formula  symmetry  system  method  remark  result
V3Zn2N  P4132  -  r2SCAN  -  phonon free energy at 50 K 54 meV/atom; phonon free energy at 100 K 53 meV/atom; phonon free energy at 200 K 43 meV/atom; phonon free energy at 298 K 25 meV/atom; phonon free energy at 600 K -70 meV/atom; phonon free energy at 1000 K -253 meV/atom
SrMnRhO6  P312  at 600 K  r2SCAN  -  grain-interior phonon thermal conductivity parallel to a at 100 nm grain size 3.4 W/mK; lattice contribution to the thermal conductivity along b within one grain of size 100 nm 3.4 W/mK; lattice thermal conductivity along the c axis within a single 100 nm grain 1.6 W/mK
Ag2MgSiS4  I-42m  -  r2SCAN  signs depend on the cell's orientation  piezoelectric constant d14 -12.3 pC/N; piezoelectric constant d36 -14.0 pC/N
BaHfS3 (barium hafnium sulfide)  Pnma  calculated at 300 K  r2SCAN  -  Λ_median of heat-carrying phonons 8.7 nm; median speed of heat-carrying phonons 2.4 km s⁻¹; median heat-carrier lifetime 3.8 ps
Cs4K2CuSi2O8  P42/mnm  at 300 K  r2SCAN  -  grain-interior phonon thermal conductivity parallel to a at 100 nm grain size 0.81 W/mK; lattice contribution to the thermal conductivity along b within one grain of size 100 nm 0.81 W/mK; lattice thermal conductivity along the c axis within a single 100 nm grain 0.91 W/mK
LiVP2O7 (lithium vanadium diphosphate)  P21  -  r²SCAN+U and HSE06  signs depend on the cell's orientation  piezoelectric constant d34 3.5 pC/N; piezoelectric constant d36 0.1 pC/N
Sc2GeTe4  C2/m  holes  r²SCAN + spin-orbit coupling  The undoped crystal's own electrons and holes change the coefficient by 10 μV/K or more up to 10¹⁹ per cm³ at 600 K and up to 10²⁰ at 900 K, and the second set's often at heavier doping and lower temperature too. Those values, of which some even have their sign reversed, hang on the gap, and on giving electrons and holes the same relaxation time. r2SCAN usually makes a gap too narrow. HSE06 gives these bands a gap of 0.66 eV  thermopower at 900 K for a doping level of 1e+18 cm⁻³ -67 μV/K; thermopower at 900 K for a doping level of 1e+19 cm⁻³ 33 μV/K; thermopower at 900 K for a doping level of 1e+20 cm⁻³ 238 μV/K; thermopower at 900 K for a doping level of 1e+21 cm⁻³ 108 μV/K
Ti5Se4  I4/m  -  r2SCAN  without LO-TO splitting  highest optical phonon frequency at Γ 311 1/cm
MgIn4SnS8  R3m  calculated at 300 K  r2SCAN  -  Λ_median of heat-carrying phonons 72 nm; median speed of heat-carrying phonons 2.3 km s⁻¹; median heat-carrier lifetime 30 ps
Li2ZrTeO6  R3  -  r2SCAN  -  highest linear electro-optical (Pockels) coefficient 4.64 pm/V; largest product of the cubed refractive index and the Pockels coefficient 38.2 pm/V; highest n³r normalized by the relative permittivity in the field direction 1.43 pm/V
La2Sb  I4/mmm  -  r²SCAN+rVV10  -  net spin moment with SOC 0.45 μB per formula unit
Zn2Ge3O8  P4332  calculated at 300 K  r2SCAN  -  ω at 50% κph accumulation (100 nm grains) 66 1/cm; ω at 90% κph accumulation (100 nm grains) 155 1/cm